First-principles data

ωB97M-V/SMD//B3LYP-D4 predicts that the aqueous reaction Si(NH2)3-N(SiH3)2 + HF + CH3COOH (Si–N cleavage, silicon nitride cluster model) (with 3 extra water molecules treated explicitly, 1 mol L⁻¹ preassembled etchant, via an associative pathway) (remark: this method missed its lab check; probably overstates the barrier, as another protonated group would leave first; another path, with a much lower barrier, may be taken instead; ωB97M-V's Si-N barriers are far below those from measured etch rates) has a Gibbs free energy of activation ΔG‡ at 25 °C for the greatest climb from the reactants or any previously reached minimum (whether or not on the path) of 82.6 kJ mol⁻¹ and a log₁₀(k_TST/s⁻¹) per bond (25 °C, [preassociated etchant] = 1 M) of -1.7.
ωB97M-V/SMD//B3LYP-D4 gives the aqueous cleavage of the Si-O bond of Si(CH(CH3)2)(OH)2-OSiH3 (a cluster model of a low-k film or a silane's monolayer) by HF (3 extra explicit H2O, [etchant] = 1 M, associative pathway) (remark: this method missed its lab check) a Gibbs free energy barrier at 25 °C (largest rise from the reactants or any preceding minimum) of 65.5 kJ mol⁻¹, a log10 of the pseudo-first-order Eyring rate constant per bond in s⁻¹ at 25 °C and 1 mol/L etchant of 1.3 and a log_10 of the per-bond second-order Eyring rate constant (M⁻¹ s⁻¹) at 25 °C in the dilute limit of 1.3.
ωB97M-V/SMD//B3LYP-D4 predicts that the aqueous cleavage of the Hf-N bond of Hf(NH2)3-NHHf(NH2)3 (a cluster model of a nitrogen-rich nitride of Hf) by HF2⁻ (3 additional explicit H₂O, etchant at 1 mol L⁻¹, path starting with binding of the new group at the metal center) (remark: this method missed its lab check; the metal has fewer neighbors than in many solids, so may react far more easily than its film; the metal may hold too few waters; ωB97M-V's barriers on metals are below measured ones; forms with a further bridge, which can be much lower, were left out) has a Gibbs free energy barrier at 25 °C (largest rise from the reactants or any preceding minimum) of 45.6 kJ mol⁻¹ and a log10 of the pseudo-first-order Eyring rate constant per bond in s⁻¹ at 25 °C and 1 mol/L etchant of 4.8.
r2SCAN-D4/SMD//B3LYP-D4 gives hydrolysis of the Si–N bond in the silicon nitride cluster model Si(NH2)2F-NHSiH3 by water in aqueous solution (in neat water with 4 additional explicit waters, associative route) (remark: this method missed its lab check; ωB97M-V's Si-N barriers are far below those from measured etch rates) a Gibbs free energy barrier at 25 °C (largest rise from the reactants or any preceding minimum) of 45.0 kJ mol⁻¹ and a log10 of the pseudo-first-order Eyring rate constant per bond in s⁻¹ at 25 °C in pure water of 4.9.
ωB97M-V/SMD//B3LYP-D4 predicts that acid hydrolysis of the Si–N bond in the silicon nitride cluster model Si(NH2)3-NHSi(NH2)3 by H3O⁺ in aqueous solution (plus 3 explicit H2O, etchant conc. 1 M, proceeding associatively on a path other than the lowest found) (remark: this method missed its lab check; ωB97M-V's Si-N barriers are far below those from measured etch rates) has a Gibbs free energy barrier at 25 °C (largest rise from the reactants or any preceding minimum) of 66.0 kJ mol⁻¹.
ωB97M-V/C-PCM//B3LYP-D4 predicts that aqueous-phase OH⁻ attack cleaving the Zr–N linkage of the ZrF3-NHZr(OH)3 cluster representing an oxidized zirconium nitride surface (3 extra explicit H2O, [etchant] = 1 M, hydrolysis pathway) (remark: this method missed its lab check; the metal has fewer neighbors than in many solids, so may react far more easily than its film; the metal may hold too few waters; ωB97M-V's barriers on metals are below measured ones; forms with a further bridge, which can be much lower, were left out) has a Gibbs free energy barrier at 25 °C (largest rise from the reactants or any preceding minimum) of 45.1 kJ mol⁻¹ and a log10 of the pseudo-first-order Eyring rate constant per bond in s⁻¹ at 25 °C and 1 mol/L etchant of 4.9.
PBE0-D3(BJ)/SMD//B3LYP-D4 gives the aqueous reaction of HF with Si(NH2)2F–NHSiH3 (a molecular model of silicon nitride) to cleave the Si–N linkage (2 extra explicit H2O, [etchant] = 1 M, associative pathway) (remark: this method missed its lab check; probably overstates the barrier, as another protonated group would leave first; ωB97M-V's Si-N barriers are far below those from measured etch rates) a Gibbs free energy barrier at 25 °C (largest rise from the reactants or any preceding minimum) of 57.2 kJ mol⁻¹ and a log10 of the pseudo-first-order Eyring rate constant per bond in s⁻¹ at 25 °C and 1 mol/L etchant of 2.8.
ωB97M-V/C-PCM//B3LYP-D4 gives the Si–O bond-breaking reaction of the SiO2 model cluster Si(OH)3-OSi(OH)3 with HF and AcOH in water (3 further explicit waters, etchant at 1 mol/L, its parts already together, a second alternative to the lowest path found, associative path) (remark: this method missed its lab check) a Gibbs free energy barrier at 25 °C (largest rise from the reactants or any preceding minimum) of 64.4 kJ mol⁻¹.
PBE0-D3(BJ)/SMD//B3LYP-D4 gives acid hydrolysis of the Si–N bond in the silicon nitride cluster model Si(NH2)F2-NH2 by H3O⁺ in aqueous solution (microsolvated by 3 additional waters, etchant at 1 mol L⁻¹, second alternative to the lowest-energy path found, associative mechanism) (remark: this method missed its lab check; ωB97M-V's Si-N barriers are far below those from measured etch rates) a Gibbs free energy barrier at 25 °C (largest rise from the reactants or any preceding minimum) of 66.8 kJ mol⁻¹.
PBE0-D3(BJ)/SMD//B3LYP-D4 gives HF2⁻-induced splitting of Al(OH)F(H2O)-OAl(OH)2(H2O) (Al2O3 model cluster) at its Al–O bond under aqueous conditions (3 additional explicit H₂O, etchant at 1 mol L⁻¹, path starting with binding of the new group at the metal center) (remark: this method missed its lab check; the metal has fewer neighbors than in many solids, so may react far more easily than its film; the metal may hold too few waters; ωB97M-V's barriers on metals are below measured ones; forms with a further bridge, which can be much lower, were left out) a Gibbs free energy barrier at 25 °C (largest rise from the reactants or any preceding minimum) of 35.2 kJ mol⁻¹ and a log10 of the pseudo-first-order Eyring rate constant per bond in s⁻¹ at 25 °C and 1 mol/L etchant of 6.6.
r2SCAN-D4/SMD//B3LYP-D4 gives the aqueous cleavage of the Si-Si bond of Si(SiH3)3-SiH3 (a cluster model of silicon) by water (3 further explicit waters, in pure water, direct path with no adduct) (remark: this method missed its lab check) a Gibbs free energy barrier at 25 °C (largest rise from the reactants or any preceding minimum) of 150.6 kJ mol⁻¹ and a log10 of the pseudo-first-order Eyring rate constant per bond in s⁻¹ at 25 °C in pure water of -13.6.
ωB97M-V/SMD//B3LYP-D4 gives Ge–O bond cleavage in Ge(OGeH3)(OH)2-OGeH3 (a cluster model of GeO2) by F⁻ in aqueous solution (plus 3 explicit H2O, etchant conc. 1 M, proceeding associatively on a path other than the lowest found) (remark: this method missed its lab check) a Gibbs free energy barrier at 25 °C (largest rise from the reactants or any preceding minimum) of 74.0 kJ mol⁻¹.
r2SCAN-D4/SMD//B3LYP-D4 gives Si-Si scission by HF(aq) (Si model cluster: Si(SiH3)2(OH)-SiH3) (plus 2 explicit H2O, etchant conc. 1 M, proceeding associatively on a path other than the lowest found) (remark: this method missed its lab check) a Gibbs free energy barrier at 25 °C (largest rise from the reactants or any preceding minimum) of 105.3 kJ mol⁻¹.
ωB97M-V/C-PCM//B3LYP-D4 gives the aqueous cleavage of the Si-C bond of Si(OH)3-CH2Cl (a cluster model of a low-k film, as made or after a plasma) by OH⁻ (3 further explicit waters, etchant at 1 mol/L, associative path) (remark: this method missed its lab check) a Gibbs free energy barrier at 25 °C (largest rise from the reactants or any preceding minimum) of 86.5 kJ mol⁻¹ and a log10 of the pseudo-first-order Eyring rate constant per bond in s⁻¹ at 25 °C and 1 mol/L etchant of -2.4.
ωB97M-V/C-PCM//B3LYP-D4 predicts that Si–Ge bond cleavage in SiH(GeH3)F-GeH3 (a cluster model of SiGe) by F⁻ in aqueous solution (plus 3 explicit H2O, etchant conc. 1 M, proceeding associatively on a path other than the lowest found) (remark: this method missed its lab check; rough, as a constrained structure stands in for a saddle; ωB97M-V's barriers for Ge and SiGe are far above those from measured etch rates) has a Gibbs free energy barrier at 25 °C (largest rise from the reactants or any preceding minimum) of 40.5 kJ mol⁻¹.
LC-ωPBE-D3(BJ)/SMD//B3LYP-D4 predicts that the etch reaction in which HF in water breaks the Zn-O bond of Zn(OH)(H2O)2-OSn(OH)3 (a cluster mimicking IGZO, ITO or another oxide of In, Ga, Zn or Sn) (3 additional explicit H₂O, etchant at 1 mol L⁻¹, path starting with binding of the new group at the metal center) (remark: this method missed its lab check; the metal has fewer neighbors than in many solids, so may react far more easily than its film; the metal may hold too few waters; ωB97M-V's barriers on metals are below measured ones; forms with a further bridge, which can be much lower, were left out) has a Gibbs free energy barrier at 25 °C (largest rise from the reactants or any preceding minimum) of 44.4 kJ mol⁻¹ and a log10 of the pseudo-first-order Eyring rate constant per bond in s⁻¹ at 25 °C and 1 mol/L etchant of 5.0.
r2SCAN-D4/SMD//B3LYP-D4 gives the aqueous cleavage of the Si-N bond of Si(OH)2-NH in the ring Si(OH)2NH(SiH2NH)3 (a cluster model of silicon nitride) by F⁻ (3 extra explicit H2O, [etchant] = 1 M, associative pathway) (remark: this method missed its lab check; ωB97M-V's Si-N barriers are far below those from measured etch rates) a Gibbs free energy barrier at 25 °C (largest rise from the reactants or any preceding minimum) of 60.8 kJ mol⁻¹ and a log10 of the pseudo-first-order Eyring rate constant per bond in s⁻¹ at 25 °C and 1 mol/L etchant of 2.1.
ωB97M-V/SMD//B3LYP-D4 gives the reaction Ge(OH)3-OGe(OH)3 + HO2⁻ (aq, Ge-O cleavage, anion O-O bond kept, GeO2 cluster model) (3 extra explicit H2O, [etchant] = 1 M, associative pathway) (remark: this method missed its lab check) a Gibbs free energy barrier at 25 °C (largest rise from the reactants or any preceding minimum) of 46.1 kJ mol⁻¹ and a log10 of the pseudo-first-order Eyring rate constant per bond in s⁻¹ at 25 °C and 1 mol/L etchant of 4.7.
r2SCAN-D4/SMD//B3LYP-D4 predicts that the aqueous cleavage of the Ge-S bond of GeH2(OH)-SGeH3 (a cluster model of GeS2) by HF (3 further explicit waters, etchant at 1 mol/L, an alternative to the lowest path found, associative path) (remark: this method missed its lab check) has a Gibbs free energy barrier at 25 °C (largest rise from the reactants or any preceding minimum) of 62.8 kJ mol⁻¹.
ωB97M-V/C-PCM//B3LYP-D4 predicts that the aqueous cleavage of the Si-Si bond of SiH2(OH)-SiH2BH3⁻ (a cluster model of boron-doped silicon) by HF2⁻ (3 extra explicit H2O, [etchant] = 1 M, associative pathway) (remark: this method missed its lab check; continuum solvation is poor at so high a charge) has a Gibbs free energy barrier at 25 °C (largest rise from the reactants or any preceding minimum) of 141.8 kJ mol⁻¹ and a log10 of the pseudo-first-order Eyring rate constant per bond in s⁻¹ at 25 °C and 1 mol/L etchant of -12.0.
r2SCAN-D4/SMD//B3LYP-D4 predicts that water-induced Si–H scission in SiHF2-H under aqueous conditions (microsolvated by 3 additional waters, in pure water, associative channel, not the lowest located) (remark: this method missed its lab check; rough, as a constrained structure stands in for a saddle) has a Gibbs free energy barrier at 25 °C (largest rise from the reactants or any preceding minimum) of 44.5 kJ mol⁻¹.
ωB97M-V/SMD//B3LYP-D4 predicts that the aqueous cleavage of the Ge-H bond of GeH(SiH3)(OH)-H (a cluster model of SiGe) by OH⁻ (3 further explicit waters, etchant at 1 mol/L, associative path) (remark: this method missed its lab check; rough, as its top isn't a saddle; ωB97M-V's barriers for Ge and SiGe are far above those from measured etch rates) has a Gibbs free energy barrier at 25 °C (largest rise from the reactants or any preceding minimum) of 99.6 kJ mol⁻¹, a log10 of the pseudo-first-order Eyring rate constant per bond in s⁻¹ at 25 °C and 1 mol/L etchant of -4.7 and a log_10 of the per-bond second-order Eyring rate constant (M⁻¹ s⁻¹) at 25 °C in the dilute limit of -4.7.
ωB97M-V/C-PCM//B3LYP-D4 gives the aqueous cleavage of the B-O bond of B(OH)2-OSi(OH)3 (a cluster model of borosilicate glass) by HF (3 further explicit waters, etchant at 1 mol/L, an alternative to the lowest path found, associative path) (remark: this method missed its lab check) a Gibbs free energy barrier at 25 °C (largest rise from the reactants or any preceding minimum) of 50.1 kJ mol⁻¹.
ωB97M-V/SMD//B3LYP-D4 gives the aqueous cleavage of the Si-O bond of SiF3-OSiH3 (a cluster model of SiO2) by H3PO4 (3 further explicit waters, etchant at 1 mol/L, an alternative to the lowest path found, associative path) (remark: this method missed its lab check; rough, as a constrained structure stands in for a saddle) a Gibbs free energy barrier at 25 °C (largest rise from the reactants or any preceding minimum) of 51.3 kJ mol⁻¹.